Computed values

| formula | case | method | remark | result |
|---|---|---|---|---|
| amorphous Ga2O3 (a-Ga2O3) | Ga atom (bonded to 5 O; to 4 O without the defect; 3.61 Å from the defect) at interstitial H (charge -1; as a hydroxyl; nearest metals Ga at 2.4 Å, Ga at 2.4 Å, Ga at 2.8 Å, Ga at 3.0 Å and Ga at 3.3 Å) | HSE06 on r²SCAN geometries | such values missed their lab check; a learned potential made the glass; metals trap two of the electrons, and in HSE06 such forms are almost never as stable as charge +1; includes a lasting rearrangement of the glass | gallium-71 quadrupolar coupling C_Q 12.7 MHz |
| amorphous phase of InGaZnO4 (3 K/ps quench) | Ga atom (neighbours O at 1.86, 1.86, 2.10 and 2.12 Å; H at 1.61 Å; nearest metal Zn at 3.09 Å; 1.5 Å from the defect) at an O vacancy holding one H (charge +1; as H on metal; the missing O was bonded to 1 In and 2 Ga; nearest metals Ga at 1.5 Å, Ga at 2.0 Å, In at 2.5 Å, In at 3.2 Å and Ga at 3.6 Å) | HSE06 on r²SCAN geometries | such values missed their lab check; a learned potential made the glass; includes a lasting rearrangement of the glass | gallium-71 quadrupolar coupling C_Q 19.3 MHz; η_Q 0.45 |
| a-In–Ga–Zn–O with cation ratio In:Ga:Zn = 2:2:1 | Ga atom (bonded to 5 O at 1.84 to 2.05 Å), defect-free, quenched sample 1 | HSE06 on r²SCAN geometries | such values missed their lab check; a learned potential made the glass | gallium-71 quadrupolar coupling C_Q -29.6 MHz |
| a-In–Ga–Zn–O with cation ratio In:Ga:Zn = 1:1:2 | Ga atom (bonded to 4 O; to 5 O without the defect; 3.97 Å from the defect) at interstitial H (charge -1; as H on metal; nearest metals Ga at 1.7 Å, In at 1.9 Å, Zn at 2.7 Å, In at 3.1 Å and Zn at 3.2 Å) | DFT-r2SCAN | such values missed their lab check; a learned potential made the glass; usually not the lowest form at this charge | gallium-71 quadrupolar coupling C_Q -14.1 MHz; η_Q 0.37 |
| a-In–Ga–Zn–O with cation ratio In:Ga:Zn = 1:3:2 | Ga atom (neighbours O at 1.89, 1.90, 1.98 and 2.08 Å; H at 1.83 Å; nearest metal Zn at 2.87 Å; 1.76 Å from the defect) at an O vacancy holding one H (charge -1; as H on metal; the missing O was bonded to 2 In and 1 Ga; nearest metals Ga at 1.8 Å, In at 1.8 Å, In at 2.0 Å, Ga at 3.2 Å and Ga at 3.2 Å) | DFT-r2SCAN | such values missed their lab check; a learned potential made the glass; it may ionize in a larger cell; metals trap two of the electrons, and in HSE06 such forms are almost never as stable as charge +1 | gallium-71 quadrupolar coupling C_Q -12.5 MHz; η_Q 0.71 |
| a-In–Ga–Zn–O with cation ratio In:Ga:Zn = 1:2:1 | Ga atom (bonded to 4 O; 3.76 Å from the defect) at an O vacancy (charge +2; the missing O was bonded to 2 Ga and 1 Zn; nearest metals Zn at 2.1 Å, Ga at 2.7 Å, Ga at 2.9 Å, Ga at 3.3 Å and Ga at 3.3 Å) | HSE06 on r²SCAN geometries | such values missed their lab check; a learned potential made the glass; includes a lasting rearrangement of the glass | gallium-71 quadrupolar coupling C_Q -10.8 MHz |
| amorphous In-Ga mixed oxide with a molar In-to-Ga ratio of 1:5 | Ga atom (bonded to 4 O at 1.82 to 1.91 Å), defect-free, quenched sample 2 | HSE06 on r²SCAN geometries | such values missed their lab check; a learned potential made the glass | gallium-71 quadrupolar coupling C_Q 13.8 MHz |
| a-In–Ga–Zn–O with cation ratio In:Ga:Zn = 3:2:1 | Ga atom (bonded to 4 O; to 5 O without the defect; 2.53 Å from the defect) at interstitial H (charge +1; as a hydroxyl; nearest metals Zn at 2.4 Å, Ga at 2.5 Å, In at 2.6 Å, In at 2.9 Å and Ga at 3.0 Å) | HSE06 on r²SCAN geometries | such values missed their lab check; a learned potential made the glass | gallium-71 quadrupolar coupling C_Q -15.0 MHz |
| amorphous Ga-Zn oxide (Ga:Zn = 5:1) | Ga atom (bonded to 4 O at 1.83 to 1.92 Å), defect-free, quenched sample 1 | HSE06 on r²SCAN geometries | such values missed their lab check; a learned potential made the glass | gallium-71 quadrupolar coupling C_Q 19.7 MHz |
| amorphous In-Ga mixed oxide with a molar In-to-Ga ratio of 1:2 | Ga atom (bonded to 4 O; 3.17 Å from the defect) at an O vacancy holding one H (charge +1; as H on metal; the missing O was bonded to 1 In and 3 Ga; nearest metals Ga at 2.1 Å, Ga at 2.1 Å, In at 2.2 Å, Ga at 2.4 Å and Ga at 3.2 Å) | DFT-r2SCAN | such values missed their lab check; a learned potential made the glass | gallium-71 quadrupolar coupling C_Q 16.8 MHz; η_Q 0.33 |
| a-In–Ga–Zn–O with cation ratio In:Ga:Zn = 2:1:1 | Ga atom (neighbours O at 1.82, 1.85 and 1.88 Å; H at 1.69 Å; nearest metal In at 2.98 Å; 1.69 Å from the defect) at an O vacancy holding one H (charge -1; as H on metal; the missing O was bonded to 1 In and 2 Ga; nearest metals Ga at 1.8 Å, In at 2.1 Å, Ga at 2.7 Å, In at 3.2 Å and Zn at 3.3 Å) | LAK on r²SCAN geometries | such values missed their lab check; a learned potential made the glass; it may ionize in a larger cell; metals trap two of the electrons, and in HSE06 such forms are almost never as stable as charge +1; includes a lasting rearrangement of the glass | gallium-71 quadrupolar coupling C_Q 19.5 MHz; η_Q 0.69 |
| a-In–Ga–Zn–O with cation ratio In:Ga:Zn = 2:1:2 | Ga atom (neighbours O at 1.88, 1.88 and 1.90 Å; H at 1.57 Å; nearest metal In at 2.98 Å; 1.57 Å from the defect) at an O vacancy holding one H (charge +1; as H on metal; the missing O was bonded to 3 In and 1 Ga; nearest metals Ga at 1.8 Å, In at 2.4 Å, In at 2.5 Å, In at 2.5 Å and Ga at 3.6 Å) | HSE06 on r²SCAN geometries | such values missed their lab check; a learned potential made the glass | gallium-71 quadrupolar coupling C_Q -17.5 MHz; η_Q 0.48 |
| amorphous In-Ga-Zn oxide (In:Ga:Zn = 1:3:6) | Ga atom (bonded to 4 O; 1.82 Å from the defect) at an O vacancy (charge +2; the missing O was bonded to 2 Ga and 1 Zn; nearest metals Ga at 1.8 Å, Zn at 2.0 Å, Ga at 2.7 Å, Zn at 3.0 Å and Zn at 3.5 Å) | DFT-r2SCAN | such values missed their lab check; a learned potential made the glass; includes a lasting rearrangement of the glass | gallium-71 quadrupolar coupling C_Q -22.2 MHz; η_Q 0.12 |